1. zinc blende gallium monoarsenide in #216, pair made of B substituting for Ga and the As vacancy (BGa–VAs), charge 0, spin 1/2, about Cs symmetry, nucleus: As with 4 Ga at 2.45 to 2.46 Å, 5.87 Å from the atom with the most spin: HSE06 (remark: this charge is never the stable one) ⁷⁵As nuclear quadrupole coupling constant 9.18 MHz, EFG asymmetry parameter η 0.10, integrated spin magnetization in the atom's Voronoi volume 0.020 electrons, integrated s spin density inside the atomic PAW sphere 0.003 electrons, p contribution to the site's PAW-sphere spin magnetisation 0.009 electrons